Heusler Ni$_2$LiGe in Fm$\bar{3}$m, #225, substitutional Cu on the Ni site (Cu$_{\mathrm{Ni}}$), 1 of 16 replaced by DFT-r2SCAN -> substitutional energy 0.38 eV
W$_2$N$_3$, substitutional C on the N site (C$_{\mathrm{N}}$) (3-fold site) in a sheet, 1 of 21 replaced by DFT-HSE06 (remark: doubtful: the cell isn't fully relaxed) -> mean density of states in a window of roughly ±0.4 eV centred on E$_F$ 0.260 states/eV per atom
Ag$_3$NO$_3$Se in R3c, #161, substitutional Ge on the O site (Ge$_{\mathrm{O}}$), 1 of 12 replaced by GAM (remark: doubtful: it includes the strain energy of another functional's geometry) -> substitutional energy 1.58 eV
SnGe$_2$Si$_4$ in P1, #1, substitutional Ga on the Ge site (Ga$_{\mathrm{Ge}}$) (site 3 of 4), 1 of 8 replaced by DFT-r2SCAN -> length of lattice vector a 3.922 Å, unit cell dimension b 6.941 Å, cell parameter along the c axis 12.16 Å, doped-site bond distance d$_{avg}$, averaged over the 4 nearest neighbours 2.451 Å, lattice volume change on a per-atom basis -0.136 %
ScIBr in P21/m, S substituting for Br, 1 in 8 by r²SCAN+D3(BJ) -> mean density of states in a window of roughly ±0.4 eV centred on E$_F$ 0.676 states/eV per atom
NiRhSi$_4$ in R$\bar{3}$m, #166 by DFT-PBEsol -> lowest Γ-point phonon frequency excluding acoustic modes (imaginary reported as negative) 83.89 1/cm
HfBa$_2$S$_2$Se$_2$(100) surface in I4/mmm, #139, 12.3 Å thick layer by DFT-HSE06 -> average nearest-neighbour interatomic distance 2.744 Å, distance between the top and bottom atomic planes of the slab 10.29 Å, shortest nearest-neighbor distance 2.372 Å
SnPSe$_3$ in P2$_1$/c, #14, substitutional Si on the Sn site (Si$_{\mathrm{Sn}}$), 1 of 8 replaced by DFT-PBEsol -> calculated largest energy gap near the Fermi level 1.140 eV, calculated energy of the lowest unoccupied state relative to the highest occupied state 1.140 eV; vs expt.: undoped SnPSe3 (P21/c): band gap 1.73 eV (single crystal)
GaInSSe, substitutional Pb on the Ga site (Pb$_{\mathrm{Ga}}$) in a sheet, 1 of 9 replaced by DFT-r2SCAN (remark: doubtful) -> electron affinity (EA) 5.14 eV
ZnY$_6$GeN$_8$ in P$\bar{4}$2m, #111, neutral N monovacancy (V$_{\mathrm{N}}$) (next to 1 Ge), 32 atoms per supercell by DFT-PBEsol (remark: doubtful) -> net spin magnetic moment per cell 0.333 μB, maximum local spin moment 0.024 μB
Pt3Pd2 in I4/mmm by HSEsol -> mean density of states in a window of roughly ±0.2 eV centred on E$_F$ 1.253 states/eV per atom
Ta2Ir2AlSb in I-42d, (110) surface, 4.3 Å film by TASK -> calculated electronic band gap 0.00 eV